Simulation summary

oxygen vacancy close to the interface between SiO$_2$ and the polar faces of 4H-SiC (model 3), 1.1 Å into the amorphous SiO$_2$ from interface 1, the Si face (0001) of 4H-SiC against SiO$_2$, site bonded to 2 Si | hybrid DFT (HSE06) (remark: one site in one model; one charge is only metastable; this method missed its lab check) | 0/-1 trap level above the valence band edge of 4H-SiC: 3.54 eV | 0/-1 ionization level below the CBM of 4H-SiC: -0.41 eV | (0/-1) charge transition level above the VBM of amorphous SiO$_2$: 6.10 eV | trap depth below the conduction band of amorphous SiO$_2$, 0/-1 transition: 1.37 eV